Calculated properties

r²SCAN+U gives Zn₃Fe₃As₄O₁₆ (space group P2₁/c, No. 14) a magnetization M of 0.0 μ_B/atom.
r²SCAN+rVV10 predicts that BiMnNa (space group P4/nmm, No. 129) has a magnetization M of 0.0 μ_B/atom.
DFT (r2SCAN) predicts that Np₂ClF₅ (space group Immm, No. 71) has a magnetization M of 0.0 μ_B/atom.
DFT (r2SCAN) predicts that CaCu3Pt4O12 (space group Im-3) has a magnetization M of 0.0 μ_B/atom.
DFT (r2SCAN) gives IrFeTi₂ (space group P4/mmm, No. 123) a magnetization M of 0.2 μ_B/atom.
r²SCAN+rVV10 gives Cs5Sb2Br12 (space group C2/m) a magnetization M of 0.0 μ_B/atom.
DFT (r2SCAN) predicts that AuPdFe (space group C2/m, No. 12) has a magnetization M of 1.2 μ_B/atom.
r²SCAN+rVV10 gives Y₄SiSe₂ (space group Cmcm, No. 63) a magnetization M of 0.0 μ_B/atom.
DFT (r2SCAN) predicts that Pd6PtAu3 (space group Pbam) has a magnetization M of 0.1 μ_B/atom.
DFT (r2SCAN) gives Sc2CuAl3 (space group P63/mmc) a magnetization M of 0.0 μ_B/atom.
DFT (r2SCAN) predicts that Ti4Co9 (space group R-3m) has a magnetization M of 0.8 μ_B/atom.
DFT (r2SCAN) gives V2Pd9Zn (space group P4/mmm) a magnetization M of 0.0 μ_B/atom.
DFT (r2SCAN) predicts that Fe₆HfSi₆ (space group P6/mmm, No. 191) has a magnetization M of 0.0 μ_B/atom.
r²SCAN+U predicts that ScNiKF₆ (space group Imma, No. 74) has a magnetization M of 0.0 μ_B/atom.
r²SCAN+U predicts that Fe₂K₆O₅ (space group Cm, No. 8) has a magnetization M of 0.0 μ_B/atom.
DFT (r2SCAN) gives AlNi₄Ce (space group Cmmm, No. 65) a magnetization M of 0.1 μ_B/atom.
DFT (r2SCAN) gives FeRaIO₆ (space group P312, No. 149) a magnetization M of 0.0 μ_B/atom.
r²SCAN+U gives ordered Mg₀.₅Zn₀.₅VO₃ (space group Cm, No. 8) a magnetization M of 0.2 μ_B/atom.
DFT (r2SCAN) predicts that GaFeMg (space group P4/nmm, No. 129) has a magnetization M of 0.7 μ_B/atom.
DFT (r2SCAN) predicts that TiTa5Sn2 (space group P-4m2) has a magnetization M of 0.0 μ_B/atom.
DFT (r2SCAN) predicts that AlAg₂NaF₈ (space group C2/m, No. 12) has a magnetization M of 0.0 μ_B/atom.
DFT (r2SCAN) gives Sr6Gd2Al4O15 (space group C2) a magnetization M of 0.5 μ_B/atom.
DFT (r2SCAN) gives IrBiBa₂O₆ (space group Fm-3m, No. 225) a magnetization M of 0.2 μ_B/atom.
r²SCAN+U gives PuAc₃Cs₃O₈ (space group R-3m, No. 166) a magnetization M of 0.3 μ_B/atom.
DFT (r2SCAN) gives Y6CP2 (space group P21/c) a magnetization M of 0.2 μ_B/atom.
r²SCAN+rVV10 predicts that MnCl₃F₄ (space group P-1, No. 2) has a magnetization M of 0.0 μ_B/atom.
r²SCAN+U predicts that Ba4FeRh2O9 (space group P321) has a magnetization M of 0.1 μ_B/atom.
r²SCAN+U gives RuCrF₆ (space group R-3, No. 148) a magnetization M of 0.2 μ_B/atom.
DFT (r2SCAN) predicts that PdClF2 (space group P1) has a magnetization M of 0.0 μ_B/atom.
DFT (r2SCAN) predicts that Au₄Sc₄La₅ (space group I4/m, No. 87) has a magnetization M of 0.0 μ_B/atom.
DFT (r2SCAN) predicts that Au₂Mn₄CN (space group P-3m1, No. 164) has a magnetization M of 0.0 μ_B/atom.
DFT (r2SCAN) gives Ni₃Sr₂N₂ (space group Cmce, No. 64) a magnetization M of 0.0 μ_B/atom.